DFT results

* Ba3Fe2NpO9 (P-3m1): r²SCAN+U calculated minimum direct band gap 2.70 eV, calculated E_g^SOC 2.42 eV
* BiCrWO₆ (P4₂nm, tetragonal): r²SCAN+U spacing between the uppermost valence band and the next one of like spin 0.00 eV
* CaSc₄Cu₅ (P4/mmm, tetragonal): r²SCAN worst-axis ρ_0λ 22.0 ×10⁻¹⁶ Ω m²
* La₄RhSn (C2/c, monoclinic): r²SCAN real part of the dielectric function at 633 nm -1.1, optical dielectric constant (imaginary part, 633 nm) 22
* TiSeS (P21/m): r²SCAN+rVV10 calculated bandgap energy 0.00 eV
* CsEuBrCl₂ (P4/mbm, tetragonal): r²SCAN+rVV10 shifted to the HSE06 gap static refractive index n(0) 1.68, ε_∞ 2.82, 589 nm refractive index 1.72, long-wavelength birefringence 0.024, birefringence at 589 nm 0.030, V-number 23
* Cu₂Ti₅S₁₀ (P1̄, triclinic): r²SCAN mean Cu Bader volume 11.0 Å3, mean Ti Bader volume 8.9 Å3, mean S Bader volume 22.9 Å3
* BaSn₂As₂ (R3̄m, rhombohedral): r²SCAN+rVV10 modulus of rigidity (G) 32.3 GPa, modulus of elasticity 78.3 GPa, Poisson's ratio 0.21, crystal density 5.96 g/cm^3, inverse volume compressibility 44.7 GPa, universal anisotropic index 1.6
* Pd3CuAl2 (P4/mmm): r²SCAN incompressibility 171 GPa
* LiCaNb2O6F (I-4m2): r²SCAN effective mass of electrons 0.58 mₑ
* C₅H₈NO₄Tl (P2₁, monoclinic): r²SCAN with spin–orbit coupling bandgap (r2SCAN, SOC included) 3.81 eV
* Y₅AuAl₄ (P4/mmm, tetragonal): r²SCAN imaginary part of the interband dielectric function at 3 eV 14, imaginary part of the interband dielectric function at 5 eV 4.6